DFT results

N on As's site with added H near the interface of Al2O3 on As-terminated In0.5Ga0.5As(001) (3.8 Å into the In0.5Ga0.5As from interface 1, the upper As-terminated (001) face of In0.5Ga0.5As against Al2O3) was studied in r²SCAN (remark: one site in one model; one charge is only metastable; the same calculation in HSE06 missed its lab check), where its Et − Ev (+1/0), In0.5Ga0.5As equals 0.45 eV.